Computed values

Compound; Symmetry; Method; Remark; Result
NbRuBa2O6; No. 141; r²SCAN; -; atomic volume 13 Å3/atom
V2Hf5Cr4Sc2Ba8As2O20; No. 123; r²SCAN; the magnetic order is undecided; "largest atomic magnetic moment 2.67 μB; volume magnetization μ0M 0.15 T; modulus of the electron spin polarization P(EF) 27 %"
Sn3Zn2Pd8Ti3; No. 221; r²SCAN; -; "shear elastic modulus 34 GPa; Young's modulus (Y) 96 GPa"
SrCaAlAsO6; Cm; r²SCAN; -; E_f -2.7 eV atom⁻¹
spinel Cr4InAgS8; -; r²SCAN; -; "shear elastic modulus 35 GPa; Young's modulus (Y) 92 GPa"
Ir2OS3; No. 14; r²SCAN+rVV10; -; E_f -0.6 eV atom⁻¹
Mn2Tc3C; No. 213; r²SCAN; -; atomic volume 13 Å3/atom
La2In3N5; Cmc21; r²SCAN; -; E_f -0.6 eV atom⁻¹
RbBC7; No. 187; a learned potential, on a structure that the potential relaxed and DFT didn't; -; "volume after relaxation with a machine-learning interatomic potential instead of DFT 13.61 Å3/atom; MLFF formation energy E_form of the MLFF-optimised structure without DFT re-optimisation -0.038 eV atom⁻¹; ΔE_MLIP vs. competing phases (MLIP-relaxed, not DFT-relaxed) 80 meV/atom"
Sc2Mn2S5; No. 10; r²SCAN; -; "largest atomic magnetic moment 4.33 μB; volume magnetization μ0M 0.00 T; ferromagnetic stabilization energy relative to the lowest competing magnetic order -50 meV per magnetic atom"
Zn3NiTe5; P21; r²SCAN+rVV10; the magnetic order is undecided; net magnetization 0.0 μ_B/atom
Rh2RbF6; No. 227; GGA-PBEsol; -; atomic volume 16 Å3/atom
MnCoYO5; No. 123; r²SCAN+U; -; "largest atomic magnetic moment 2.91 μB; volume magnetization μ0M 0.34 T; modulus of the electron spin polarization P(EF) 100 %; ferromagnetic stabilization energy relative to the lowest competing magnetic order -153 meV per magnetic atom"
Ir2CoMn; No. 123; r²SCAN; -; E_f -0.2 eV atom⁻¹
Mn3Al2Si; C2/m; r²SCAN; -; E_f -0.3 eV atom⁻¹
MoCoF7; No. 2; HSE06+D3; -; "calculated min. direct gap 1.81 eV; mass per unit volume 3.93 g/cc"
RuAuO2; No. 44; r²SCAN; -; "largest atomic magnetic moment 0.81 μB; volume magnetization μ0M 0.00 T; modulus of the electron spin polarization P(EF) 0.00 %; ferromagnetic stabilization energy relative to the lowest competing magnetic order -20 meV per magnetic atom"
MoCuTlSe2S2; No. 5; r²SCAN; -; "shear elastic modulus 11 GPa; Young's modulus (Y) 25 GPa"
NiCrSm2Si4 (0 1 3); No. 59; r²SCAN; -; surface energy 1.6 J m⁻²
ZnNi2MoP3; No. 6; r²SCAN+rVV10; -; atomic volume 13 Å3/atom
Cr2Y2S5; No. 33; r²SCAN+rVV10; -; E_f -1.7 eV atom⁻¹
MoHf2O7; No. 2; r²SCAN+rVV10; -; "mass per unit volume 7.89 g/cc; formation energy with respect to competing phases 82 meV/atom; cohesive energy (E_coh) 7.01 eV atom⁻¹"
In3Te4Br; No. 5; HSE; -; calculated bandgap 1.6 eV
YThFe4B4; P4/mmm; r²SCAN; -; "mass per unit volume 7.81 g/cc; formation energy with respect to competing phases 61 meV/atom; cohesive energy (E_coh) 5.65 eV atom⁻¹; electronic DOS g(EF) 0.44 per eV per atom"